* TiAlN2 (I41/amd), cobalt diffusion via vacancies, ordered alloy, substitutional on the N site, paired with a N vacancy: RPBE on r2SCAN geometries (remark: not checked against measurements; a lower path may be missing; activation energies built on it missed their lab check) migration barrier (in all three dimensions) 3.12 eV, top of the highest hop in which the guest moves (above the lowest guest-vacancy pair) 0.83 eV
* Ga2O3 with an amorphous structure, O atom (bonded to 3 Ga; 2.70 Å from the defect) at interstitial H (charge -1; as a hydroxyl; nearest metals Ga at 2.4 Å, Ga at 2.7 Å, Ga at 2.8 Å, Ga at 2.9 Å and Ga at 3.1 Å): HSE06 on r2SCAN geometries (remark: such values missed their lab check; a learned potential made the glass; metals trap two of the electrons, and in HSE06 such forms are almost never as stable as charge +1) quadrupole coupling C_Q of ¹⁷O 6.01 MHz
* Mo(Si) Σ3 (112)/[1-10] symmetric tilt grain boundary, bcc Mo host with Si at the boundary, area per solute atom of 0.73 nm²: r2SCAN (remark: only its sign was checked against measurements) Rice-Wang change in the work of separation per solute atom (negative if embrittling) (solute left where the cleavage finds it) -1.22 eV, change in the work of separation per area (solute left where the cleavage finds it) -0.27 J/m²
* near-interface Mg_Ga plus H in an a-HfO2/a-InGa3Zn2O8 stack, 2.9 Å from interface 1 on the amorphous InGa3Zn2O8 side: HSE06 (remark: one site in one model; not checked against measurements) binding energy (positive if bound) relative to a free H atom (charge +1 before and after) 4.43 eV, binding energy (positive if bound) relative to a free H atom (charge 0 before and after) 4.81 eV, binding energy (positive if bound) relative to a free H atom (Fermi level at the VBM of amorphous InGa3Zn2O8) 5.81 eV, binding energy (positive if bound) relative to a free H atom (Fermi level at mid-gap of amorphous InGa3Zn2O8) 4.81 eV, binding energy (positive if bound) relative to a free H atom (Fermi level at the CBM of amorphous InGa3Zn2O8) 3.47 eV